Computed values

ZnC6H2O4N2·2H2O (P-1, no. 2), oxygen vacancy defect (VO), Wyckoff 2i, at 0.44 0.29 0.13 in direct coordinates
functional: r²SCAN+rVV10 with HSE06 band edges
remark: further charges may be stable
(+2/0) level relative to the valence band maximum: 2.10 eV
(+2/0) level's depth below the conduction band minimum: 1.50 eV

C1 Ga1 Zr3 (Cmcm, no. 63), (010) surface plane, outermost layer half a plane of Ga, subsurface 2 Zr
functional: r²SCAN
specific surface energy: 1.90 J/m^2

tetragonal dysprosium niobate, substitutional chlorine on the oxygen site (ClO)
functional: r²SCAN with HSE06 band edges
number of singly occupied orbitals in the +1 charge state: 0.00
number of singly occupied orbitals in the 0 charge state: 1
number of singly occupied orbitals in the -1 charge state: 0.00

Ga2 Ge2 O8 Sr1 (P21/c, no. 14), strontium vacancy defect (VSr)
functional: r²SCAN with HSE06 band edges
remark: further charges may be stable
ZPL position for electron capture by a center of charge -1: 2.85 eV
Franck-Condon shift d_FC for capture of an electron by a center of charge -1: 1.19 eV
mean phonon energy ħω for electron capture at q = -1: 62 meV
lower limit of the Huang-Rhys parameter for electron capture at q = -1: 19.3
classical CC-diagram barrier to nonradiative electron trapping by a defect of charge -1: 0.58 eV
E_em (radiative e⁻ capture, initial charge -1): 1.66 eV